r²SCAN+U+rVV10 run on titanium(III) chloride (TiCl3) (C2/c) finished: exfoliation energy = 11.8 meV/Å², exfoliation energy = 49 meV/atom, layer ionisation energy = 6.61 eV, layer electron affinity = 4.90 eV
r²SCAN+rVV10 run on In2SnBr6 (R3) finished: exfoliation energy = 27.3 meV/Å², exfoliation energy = 146 meV/atom, exfoliation energy without relaxing the layer = 49.8 meV/Å², layer step in vacuum level = 2.01 eV
r²SCAN+U+rVV10 run on NiSnBr6 (P-31c) finished: exfoliation energy = 13.0 meV/Å², exfoliation energy = 60 meV/atom, layer ionisation energy = 7.27 eV
r²SCAN+rVV10 run on TaMoTe4 (Pm) finished: exfoliation energy = 25.1 meV/Å², exfoliation energy = 95 meV/atom, layer states at Fermi level = 0.64 per eV per atom, layer work function = 5.13 eV, layer thickness between outermost nuclei = 3.70 Å
r²SCAN+rVV10 run on Ge4Se3S (P-1) finished: exfoliation energy = 29.6 meV/Å², exfoliation energy = 125 meV/atom, layer ionisation energy = 5.09 eV, layer electron affinity = 3.39 eV
r²SCAN+rVV10 run on Sr2NiP (R3m) finished: exfoliation energy = 64.1 meV/Å², exfoliation energy = 225 meV/atom, layer states at Fermi level = 0.65 per eV per atom, layer work function = 3.26 eV, layer net moment = 1.14 μB per formula unit
r²SCAN+rVV10 run on TaNiSe3 (Ama2) finished: exfoliation energy = 15.0 meV/Å², exfoliation energy = 31 meV/atom, exfoliation energy from a better stacking = 26.8 meV/Å², layer states at Fermi level = 0.56 per eV per atom, layer work function = 5.41 eV
r²SCAN+rVV10 run on GeOSe (C2) finished: exfoliation energy = 15.2 meV/Å², exfoliation energy = 63 meV/atom, layer ionisation energy = 6.26 eV, layer electron affinity = 3.44 eV, layer thickness between outermost nuclei = 3.62 Å
r²SCAN+rVV10 run on Cu2WTe4 (P-42m) finished: exfoliation energy = 21.0 meV/Å², exfoliation energy = 99 meV/atom, exfoliation energy from a better stacking = 23.2 meV/Å²
r²SCAN+rVV10 run on Ta2VS6 (C2/m) finished: exfoliation energy = 20.1 meV/Å², exfoliation energy = 67 meV/atom, exfoliation energy from a better stacking = 21.9 meV/Å², layer states at Fermi level = 0.31 per eV per atom, layer work function = 5.64 eV
r²SCAN+rVV10 run on Sr7CaN3 (P3m1) finished: exfoliation energy = 64.3 meV/Å², exfoliation energy = 301 meV/atom, exfoliation energy from a better stacking = 66.1 meV/Å², layer states at Fermi level = 0.46 per eV per atom, layer work function = 3.38 eV
r²SCAN+rVV10 run on PaSnBr6 (C2/m) finished: exfoliation energy = 11.8 meV/Å², exfoliation energy = 72 meV/atom, layer ionisation energy = 5.35 eV
r²SCAN+rVV10 run on Y2CBr2 (P-3m1) finished: exfoliation energy = 14.8 meV/Å², exfoliation energy = 36 meV/atom, exfoliation energy from a better stacking = 15.0 meV/Å², layer ionisation energy = 5.88 eV
r²SCAN+rVV10 run on MnTa2S6 (C2/m) finished: exfoliation energy = 21.1 meV/Å², exfoliation energy = 69 meV/atom, layer ionisation energy = 5.85 eV
r²SCAN+U+rVV10 run on BiMnCl6 (C2) finished: exfoliation energy = 11.5 meV/Å², exfoliation energy = 54 meV/atom, layer ionisation energy = 7.60 eV
r²SCAN+rVV10 run on BiPaS4 (P2/m) finished: exfoliation energy = 15.0 meV/Å², exfoliation energy = 70 meV/atom, exfoliation energy from a better stacking = 15.6 meV/Å²